DFT results

With DFT-PBEsol, we obtain for CdBe4S2Se3 (Imm2) (+1.5% strain applied along the [010] axis) a volume of 17.7 Å^3/atom.
With PBEsol+DMFT, we obtain for InGeCrF6 (P3) (+1.5% uniaxial strain along [11-20]) a largest long-lived d-shell local moment in the paramagnetic state of 2.960 μ_B and a largest instantaneous d-electron local moment of 3.041 μ_B.
Calculations on MgIn3 (I4/mmm) with AM05 (remark: without LO-TO splitting) yield an ω_max(Γ) of 180 cm⁻¹.
With PET-OMat-S (machine-learned potential), we obtain for BeMn3O6 (R3) (remark: without LO-TO splitting) an ω_max(Γ) of 813 cm⁻¹.
Calculations on BeZnS2 (P-4m2) with DFT (LDA) yield a volume of 16.1 Å^3/atom.
Calculations on LaCu2Zn2B (P4/mmm) with DFT (r2SCAN) yield a DOS within ~0.2 eV of E_F of 0.552 states/eV per atom, a free-carrier plasma energy averaged over all directions of 4.086 eV, an ω_p (basal plane) of 4.587 eV, a directionally averaged resistivity–mean free path product of 13.64 10⁻¹⁶ Ω m² and a ρ_0λ within the basal plane of 11.27 10⁻¹⁶ Ω m².
With DFT (LDA), we obtain for VNb (Fd-3m) (remark: without LO-TO splitting) an ω_max(Γ) of 245 cm⁻¹.
With hybrid DFT (HSE06), we obtain for Au2Zn (Cmc21) a DOS within ~0.2 eV of E_F of 0.230 states/eV per atom.
Calculations on TeO3 (R-3c) (+0.8% biaxial strain in the (10-10) plane) with DFT-PBEsol (remark: without LO-TO splitting) yield an ω_max(Γ) of 778 cm⁻¹.
Calculations on BaSr3Mg2Sb2As2 (Cm) with vdW-DF yield a direction-averaged hole mass m_h (harmonic mean) of 0.386 m_0 and an enthalpy of mixing ΔH_mix from the Cm end members BaSr3Mg2Sb4 and BaSr3Mg2As4 of -4.336 meV per atom.
Calculations on In2AlGaP3As (Cm) ((010)-plane biaxial strain: +0.5%) with DFT (r2SCAN) yield a distance from aluminum to the furthest atom in its first coordination sphere of 2.465 Å and a perpendicular strain ε_⊥ along the (010) normal of -0.307 %.
With HISS, we obtain for BeHg2Se3 (Cmc21) a m_e* of 0.12 m_0.
Calculations on Be5Co (F-43m) with DFT (LDA) yield a volume of 7.7 Å^3/atom.
With rev-vdW-DF2, we obtain for CsLiSe (P4/nmm) a θ_D from the mean sound velocity of 190.7 K.
With MS-PBEl, we obtain for LaAuGa2 (R-3m) ((0001)-plane biaxial strain: +1.5%) a DOS within ~0.2 eV of E_F of 0.436 states/eV per atom, an average Fermi velocity of 5.831 10⁵ m/s, an E_strained − E_unstrained of 3.522 meV per atom and a direction-averaged in-plane stress σ_ip (positive for tension) of 2.098 GPa.
Calculations on Pd4Au4Ge (I4/mmm) with PET-OMat-S (machine-learned potential) yield an incompressibility of 135 GPa.
Calculations on barium triselenide (BaSe3) (Aea2) with LMBJ yield a direction-averaged hole mass m_h (harmonic mean) of 0.823 m_0.
Calculations on cadmium oxide (CdO) (F-43m) (at p = 12 GPa) with hybrid DFT (HSE06) yield a calculated band gap of 1.00 eV. As measured, CdO (Fm-3m) at ambient pressure has an optical gap of 2.3 eV (direct).
Calculations on CsN3 (R-3m) with DFT (LDA) (remark: without LO-TO splitting) yield an ω_max(Γ) of 2140 cm⁻¹. Measurements on CsN3 (I4/mcm) find a highest zone-centre phonon of 2022 cm⁻¹ (azide antisymmetric stretch (nu3), infrared active).
With DFT-PBEsol, we obtain for AgTeO (P1) (-2% biaxial strain in the (001) plane) an E_strained − E_unstrained of 2.025 meV per atom and a direction-averaged in-plane stress σ_ip (positive for tension) of -0.845 GPa.
With WC, we obtain for Zr2Al (I4/mcm) (+1.5% strain applied along the [100] axis) a DOS within ~0.2 eV of E_F of 1.193 states/eV per atom.
Calculations on lithium metagermanate (Li2GeO3) (P212121) with DFT-PBEsol yield a m_e* of 0.50 m_0.
Calculations on HfWCu4 (F-43m) with PET-OMat-S (machine-learned potential) yield an incompressibility of 161 GPa.
With DD-r2SCANH, we obtain for ScGaN2 (Cm) (+2% axial strain along [010] at fixed cross-section) a calculated minimum vertical band gap of 3.212 eV.